Calculated properties

Crystal & Case & Theory & Remark & (+2/+1) charge transition level above the VBM of amorphous InGaZnO$_{4}$ [eV] & (+1/0) charge transition level above the VBM of amorphous InGaZnO$_{4}$ [eV] & (0/-1) charge transition level above the VBM of amorphous InGaZnO$_{4}$ [eV] \\
\hline
V_O with added N near the a-SiO$_{2}$/a-InGaZnO$_{4}$ interface & 3.1 Å into the amorphous InGaZnO4 from interface 2 & HISS & one site in one model; a metastable level in HSE06; the same calculation in HSE06 missed its lab check & 1.89 & 2.12 & 2.52 \\